First-principles data

1. CrLiNiO3 in C2/m, #12: r²SCAN+U total magnetic moment per atom 0.00 μ_B/atom
2. zircon thorium orthogermanate: r2SCAN meta-GGA E_f -3.01 eV atom⁻¹